Formula & Space group & System & experimental value & Theory & Remark & Result \\
\hline
Cu2SnCl6 & R3 & - & - & TASK & doubtful & hole effective mass (harmonic mean over directions) 4.201 m_0 \\
LiCa2RuO6 & P21/c & neutral calcium vacancy (V_Ca), 40-atom cell, μ_i = μ_i(pure element) & - & HSE06 & doubtful: it includes the strain energy of another functional's geometry & E_f 8.9 eV \\
ordered Al0.25Ga0.75O & C2 & - & - & MACE-MPA-0 (machine-learned potential) & - & arithmetic mean of the Voigt and Reuss shear moduli 41.06 GPa; Hill Young's modulus E_H 106.9 GPa; highest Gamma-point phonon wavenumber of the calculated cell 632.5 cm^-1; enthalpy of mixing ΔH_mix from the Immm end members GaO and AlO -24.37 meV atom⁻¹; VRH Poisson's ratio 0.302; v_L (polycrystal) 5.571 km s⁻¹ \\
HP-Bi2O3 & - & - & Bi2O3 (α, monoclinic, P21/c): band gap 2.8 eV & HSE06 & - & computed largest energy gap near the Fermi level 2.732 eV; computed energy separation between the highest filled and lowest empty states 2.732 eV \\